Computed values

crystal, symmetry, system, method, result
AcN, No. 186, "+1.5% biaxial strain in the (0001) plane, other dimensions held", PBEsol, softest optical mode frequency at q = 0 (negative if unstable) 65.52 1/cm
Hf2ZrTiS8, -, sheet, PBE, calculated bandgap energy 0.60 eV